Formula & Space group & Case & Method & Result \\
\hline
tetragonal MoCo$_4$Al$_5$ intermetallic & P4/mmm & -2.4% biaxial strain in the (001) plane & r2SCAN & lattice parameter a 2.752 Å; unit-cell edge length c 15.70 Å; mass density 6.516 g cm⁻³; average nearest-neighbour interatomic distance 2.461 Å; minimum first-shell coordination distance d$_{min}$ of Co 2.423 Å; distance from Co to its farthest first-shell neighbor 2.433 Å \\
U2Ni3Al & P63/mmc & +1.6% uniaxial strain along [11-20] & PBEsol & lattice parameter a 5.144 Å; unit-cell edge length c 7.592 Å; mass density 12.83 g cm⁻³; average nearest-neighbour interatomic distance 2.505 Å; minimum first-shell coordination distance d$_{min}$ of U 2.627 Å; distance from U to its farthest first-shell neighbor 3.241 Å \\
triclinic InGaB$_2$As$_4$ & P1 & +1.5% biaxial strain in the (001) plane & r2SCAN & lattice parameter a 7.769 Å; unit-cell edge length b 7.769 Å; unit-cell edge length c 8.208 Å; mass density 5.388 g cm⁻³; average nearest-neighbour interatomic distance 2.256 Å; minimum first-shell coordination distance d$_{min}$ of In 2.542 Å \\
tetragonal gadolinium cobalt germanide GdCoGe$_3$ & I4mm & - & PBEsol & lattice parameter a 4.218 Å; unit-cell edge length c 9.700 Å; mass density 8.351 g cm⁻³; average nearest-neighbour interatomic distance 2.421 Å; shortest interatomic distance involving Co 2.231 Å \\